Calculated properties

crystal, symmetry, system, method, remark, result
gaseous SiFBrI2⁺, -, "doublet, cation of: bromofluorodiiodosilane", ωB97X-D3(BJ), -, Hirshfeld charge on the Si atom 0.38 e; Hirshfeld charge on the F atom -0.14 e; Hirshfeld charge on the Br atom 0.10 e; Hirshfeld charge on each I atom 0.33 e; Hirshfeld spin population on the Si atom 0.01; Hirshfeld spin population on the F atom 0.00
amorphous indium gallium zinc oxide with an atomic ratio of In:Ga:Zn = 3:1:2, -, "O atom (bonded to 2 In, 1 Ga and 1 Zn; 2.93 Å from the defect) at an O vacancy holding one H (charge +1; as H on metal; the missing O was bonded to 3 In; nearest metals In at 2.1 Å, In at 2.2 Å, In at 2.6 Å, Zn at 3.3 Å and Zn at 3.5 Å)", r²SCAN, "not checked against measurements; a learned potential made the glass; without the cell's charged background, about 0.2 eV higher per unit of positive charge; with the core hole its sign may differ", initial-state O 1s binding-energy shift (relative to its element's mean in the defect-free film) -0.24 eV; initial-state O 1s binding-energy shift (relative to the same atom without the defect) -0.05 eV
low-density amorphous InGaZnO4 (5.53 g/cm³), -, "O atom (bonded to 1 In and 2 Zn; 3.30 Å from the defect) at an O vacancy holding two H (charge +2; as one H on metal and a hydroxyl; the missing O was bonded to 4 In; nearest metals In at 2.3 Å, In at 2.3 Å, In at 2.3 Å, In at 2.6 Å and Ga at 3.6 Å)", r²SCAN, such values missed their lab check; a learned potential made the glass, quadrupole coupling C_Q of ¹⁷O 4.36 MHz; field-gradient asymmetry η 0.21
monoclinic HfO2, "P2_1/c, monoclinic", "Si_Hf-O_i, charge -1, spin 1/2, about C1 symmetry, nucleus: O with 3 Hf at 2.00 to 2.14 Å and 1 O at 2.26 Å, 3.64 Å from the atom with the most spin", PBEsol on HSE06 geometries, this charge is never the stable one, isotropic ¹⁷O hyperfine coupling a -5.71 MHz; axial ¹⁷O hyperfine coupling b (A∥ = a + 2b) -8.92 MHz; quadrupole coupling eQVzz/h of ¹⁷O 1.99 MHz; net spin on the atom (in its Voronoi cell) 0.053 electrons
wurtzite AlN, -, "V_Al-H_i, charge -1, spin 1/2, about Cs symmetry, nucleus: Al with 4 N at 1.89 to 1.91 Å, 2.8 Å from the atom with the most spin", r2SCAN on HSE06 geometries, -, quadrupole coupling eQVzz/h of ²⁷Al 2.44 MHz; net spin on the atom (in its Voronoi cell) -0.002 electrons
"indium zinc oxide (amorphous, 2 In per 1 Zn)", -, "In atom (neighbours O at 2.02, 2.04, 2.29, 2.30 and 2.31 Å; nearest metal Zn at 3.11 Å; 5.12 Å from the defect) at an O vacancy holding one H (charge 0; as H on metal; the missing O was bonded to 3 In; nearest metals In at 1.7 Å, Zn at 2.4 Å, In at 2.5 Å, Zn at 2.5 Å and Zn at 3.2 Å)", LAK on r2SCAN geometries, not checked against measurements; a learned potential made the glass; the structure isn't a minimum in HSE06; it may ionize in a larger cell; the isotropic part lacks core polarization; this form is never the stable one in HSE06, isotropic ¹¹⁵In hyperfine coupling 17.2 MHz; principal ¹¹⁵In hyperfine value (smallest in size) 16.7 MHz; principal ¹¹⁵In hyperfine value (middle in size) 16.9 MHz; principal ¹¹⁵In hyperfine value (largest in size) 17.9 MHz
bare Si(100) in the p(2×2) buckled-dimer reconstruction, -, "Si atom (in Cl5Si2; bonded to 2 Cl and Si, and to Si of the surface) of reacted Si2Cl6 (split into Cl5Si2 (on Si) and Cl (on Si)), areal coverage of 0.85 per square nanometer", r2SCAN ΔSCF on r2SCAN+rVV10 geometries, "its lab check passed, but had no case like this; other products may be lower", "core-level Si 2p3/2 binding energy (from the vacuum level of the adsorbate-free surface, calibrated to one measured line) 106.73 eV; core-level Si 2p3/2 binding-energy shift (relative to the substrate's own line) 2.48 eV; initial-state part of the Si 2p3/2 shift (relative to the substrate's own line) 1.78 eV; final-state (screening) part of the Si 2p3/2 shift (relative to the substrate's own line) 0.70 eV"
amorphous Si3N4 with 4.3 NH2 and 4.3 NH per nm², -, "surface Si atom (bonded to 4 N, and to N of the adsorbate; 1.7 Å below the adsorbate-free surface's top heavy atom) beside intact adsorbed HNMe2, coverage 0.86 per nm²", r2SCAN on r2SCAN+rVV10 geometries, "one small patch, and a learned potential made the glass; the surface is metastable, as it has a lower form", "Bader charge of Si (ground state) 3.04 e; Bader charge of Si (with the core hole, counting its charge) 2.83 e"
fluorinated silicate glass (SiOF) containing 7 at.% F (Si36F8O68 cell), -, "reaction Si-F + H2 → Si-H + HF of one molecule with one Si-F bond, at one 1.58 Å bond picked for a low product, with the attacked Si bonded to 1 F and 3 O, and the leaving F to 1 Si, with the molecule beside it, before it reacts", r2SCAN+rVV10, the glass is a bond-switching model, Bader charge of the attacked Si 3.28 e; Bader charge of the leaving F -0.85 e; Bader charge of the molecule's attacking H 0.00 e; Bader charge of the transferred H 0.00 e
a-In2O3, -, "reaction In-O + HF → In-F + H-O of one molecule with one In-O bond, at one 2.24 Å bond picked for a low transition state, with the attacked In bonded to 5 O, and the leaving O to 4 In at angles of 97°, 101° and 135° to the bond, in the product", r2SCAN+rVV10, a learned potential made the glass; other bonds change too; the molecule falls apart with no barrier, Bader charge of the attacked In 1.95 e; Bader charge of the leaving O -1.32 e; Bader charge of the molecule's F -0.79 e; Bader charge of the transferred H 0.66 e
gas-phase elimination of an atomic chlorine anion from MoCl3Br2⁻ to leave MoCl2Br2, -, -, ωB97M-V//ωB97X-D3(BJ), not checked against measurements, dissociation energy at 0 K 2.56 eV
wurtzite GaN, -, "As_N-V_N, charge 0, spin 1/2, about Cs symmetry, nucleus: Ga with 3 N at 1.95 to 1.97 Å and 1 Ga at 2.61 Å, 3.21 Å from the atom with the most spin", r2SCAN on HSE06 geometries, the isotropic part lacks core polarization; in a test radical the isotropic part was over 25% off the all-electron value, isotropic ⁶⁹Ga hyperfine coupling a 464 MHz; axial ⁶⁹Ga hyperfine coupling b (A∥ = a + 2b) 26.5 MHz
germanium atom replacing tin in a free-standing 1T-SnSe2 monolayer, -, -, HSE, not checked against measurements, formation energy when neutral (from diamond-structure Ge and α-Sn) 0.90 eV
clean ruthenium (0001) surface, -, "reaction HfI4 → HfI3* + I* at a full inhibitor layer of acetylacetone (enol) (bound by Hacac → C5H7O2* + ½ H2; 2.5 per nm²), less one molecule per cell,, 1.57 nm² surface unit cell", r2SCAN+rVV10, "not checked against measurements; the inhibitors move aside, over an unknown barrier", reaction energy (from the separated reactants to the adsorbed products) -3.96 eV
"freestanding Hf0.5Zr0.5O2 membrane with (110) faces and 6 cation layers, derived from the tetragonal P42/nmc polymorph", -, "indices based on a 3.6 × 3.6 × 5.2 Å unit cell, layered Hf/Zr ordering, 1 adsorbed H2O per face, 26 Å² surface cell", LDA on r2SCAN+rVV10 geometries, not checked against measurements, energy of the crystal that it was cut from relative to the bulk monoclinic (P21/c) phase 84.7 meV per cation
loss of H⁺ from [Sb(OH)4(H2O)2]⁺ to give [Sb(OH)5(H2O)] in water, -, -, ωB97M-V/SMD//B3LYP-D4 with 12 explicit outer waters plus a DLPNO-CCSD(T) correction found without them, the same calculation in ωB97M-V/SMD missed its lab check; the method's mean absolute error on like measurements is 1.9 log units, pKa at 25 °C -0.7
gas-phase reaction Hf(CH3O)(MeCp)2(CH3) + SiH3OH → Hf(OSiH3)(CH3O)(MeCp)(CH3) + MeCpH, -, "second reactant: a molecular model of a lone silanol, in its smallest model; surface modeled: silica; MeCpH: 1-methylcyclopentadiene", ωB97X-D3(BJ), -, reaction entropy at 298 K and 1 bar 45.9 J/(mol K); zero-point contribution to the reaction enthalpy -4.5 kJ/mol
extra strontium atom in fluorosilicate glass (SiOF) with F content of 7%, -, "for q = 0, averaged over cells with only the lowest-energy site of each counted", HSE06 on r2SCAN geometries, not checked against measurements; the glass is a bond-switching model, solution energy (against a free Sr atom) -1.84 eV
polar orthorhombic Hf0.5Zr0.5O2 with Ce substituting for 18.8% of the cations, -, "stress-free boundary conditions, one quasirandom Hf13Zr13Ce6O64 simulation cell, whole-cell polarization switching that swaps polar and spacer layers", r2SCAN+rVV10, this method missed its lab check; real films switch at far lower fields, intrinsic coercive field from the path's steepest slope (forward) 7.0 MV/cm; intrinsic coercive field from the path's steepest slope (backward) 7.2 MV/cm
SiO2(101) surface (α-cristobalite) bearing 4.9 OH/nm² as single silanols, -, "reaction Mg-O-H* + HfCl4 → Mg-O-HfCl3* + HCl (next cycle's ligand exchange; following O-H* + MgCp2 → O-Mg(C5H5)* + CpH and then O-Mg(C5H5)* + H2O → O-Mg(OH)* + CpH; the grafted Mg is bonded to two O and one OH of the surface), surface cell area 1.63 nm²", RPBE//r2SCAN+rVV10, not checked against measurements; other bonds change too; the reference surface relaxed to a lower form, "adsorption energy before reaction (negative if bound) -0.57 eV; reaction energy (from the separated reactants to the separated products) 0.12 eV; reaction energy (from the separated reactants to the adsorbed products, before desorption) -0.09 eV; desorption energy of the gaseous product 0.21 eV"
zinc-blende BN, -, "point defect Fe_B, charge state +1, free-carrier scattering neglected, defect concentration 1 × 10²⁰ cm⁻³, T = 300 K, RTA", PBEsol (partly with r2SCAN force constants) + T-matrix and Boltzmann transport, "the same calculation in r2SCAN missed its lab check on dopants that give free carriers; the defect's scattering is probably a little low; from a small supercell, whose images affect the defect strongly", phonon frequency (below which 50% of the heat is carried) 11 THz; phonon mean free path (below which 50% of the heat is carried) 110 nm
otherwise H-covered InN(0001), -, "reaction GaH(g) + NH2* → NH(GaH2)* (insertion in a surface bond) at a surface In atom, H on three top atoms in four, a neighbouring In bears H, 1.30 nm² cell", transition-state theory on r2SCAN+rVV10, not checked against measurements; a lower path may exist; the surface rearranged as it relaxed, "log10 of the rate constant of crossing the barrier in s⁻¹ (from the adsorbed state, 400 °C) -5.1; log10 of the rate constant of crossing the barrier in s⁻¹ (from the adsorbed state, 550 °C) -1.7; log10 of the rate constant of crossing the barrier in s⁻¹ (from the adsorbed state, 700 °C) 0.6"
one Cr atom on free-standing 1L 1H-MoS2 with a 21.8°-misoriented 5-7 tilt boundary with Mo-Mo bonds, -, -, HSE06+rVV10 on r2SCAN+rVV10 geometries, the same calculation in r2SCAN+rVV10 missed its lab check, "binding energy (at its deepest site, against the free atom, positive if bound) 3.40 eV; energy relative to the free atom (at the transition state for passing through) -2.35 eV; energy relative to an adatom on the pristine sheet (at its deepest site) -2.19 eV; energy relative to an adatom on the pristine sheet (at the transition state for passing through) -1.13 eV"
monoclinic ZrO2, "P2_1/c, monoclinic", "Si_Zr-O_i, charge 0, at a 3-fold site of O, C1 symmetry, atom: the defect's Si, with 5 O as neighbours", r²SCAN, the structure may be metastable in r2SCAN, "single-atom (Einstein) wavenumber (stiffest axis, with all other atoms held) 577 cm-1; single-atom (Einstein) wavenumber (middle axis, with all other atoms held) 550 cm-1; single-atom (Einstein) wavenumber (softest axis, with all other atoms held) 463 cm-1"
gas-phase reaction SnCl3(NCO) → SnCl3 + NCO, -, -, ωB97M(2)//PBE0-D3(BJ), not checked against measurements, bond dissociation enthalpy at 298 K 351.3 kJ/mol
gaseous In(MeCp)⁻, -, "doublet, anion of: (methylcyclopentadienyl)indium", ωB97X-D3(BJ), more diffuse functions might bind the anion more; the ion is at best metastable, zero-point energy 2.971 eV
gas-phase dissociative electron attachment e⁻ + AlCl2(SMe) → AlCl(SMe) + Cl⁻, -, -, r2SCAN-D4//ωB97X-D3(BJ), not checked against measurements, thermochemical threshold energy at 0 K 1.34 eV
"polar orthorhombic (Pca21) HfO2 with Al on 6.25% of the cation sites, Ce on 3.12% of the cation sites and compensating vacancies on 1.56% of the O sites", -, "stress-free, one quasi-random Hf29Al2CeO63 cell, single domain, axis 1 the long one and 3 along the polarization as counted from fluorite", GGA-PBEsol, not checked against measurements, elastic constant C11 340 GPa; elastic constant C22 379 GPa; elastic constant C33 368 GPa; elastic constant C23 128 GPa; elastic constant C13 110 GPa; elastic constant C12 140 GPa
the gas-phase reaction Al(C2H5)2I → Al(C2H5)(CH2)I + CH3, -, -, RPBE//PBE0-D3(BJ), not checked against measurements, reaction enthalpy at 298 K 310.4 kJ/mol
pseudomorphic Al on 1L-WSe2, -, 1 ML thick, r2SCAN+rVV10, -, work function 3.62 eV; shortest distance from the first layer to substrate Se 2.74 Å; Bader charge per atom of the first layer 0.23 e; magnitude of the top layer's Hirshfeld spin moment per atom 0.00 μB
W, "Im-3m, cubic", "randomly distributed N interstitials, 6.0 defects per 100 lattice sites", r2SCAN on PBEsol geometries, -, density of states at the Fermi level 0.47 states/(eV atom)
bare Pt(111), -, "C atom (in C8H10O2Ru; bonded to 3 C and Ru; one of 2 alike) of the adsorbed product of the step Ru(dmbd)(CO)3 → Ru(dmbd)(CO)2* + CO* (dmbd = 2,3-dimethylbutadiene), coverage 0.94 per nm²", r2SCAN ΔSCF on r2SCAN+rVV10 geometries, not checked against measurements; the program warned about the relaxation's electronic state; the product may have lower forms, "initial-state part of the C 1s shift (relative to C bonded to 3 C and Ru in gaseous Ru(dmbd)(CO)3, after adding the adsorbate-free surface's work function) 1.25 eV"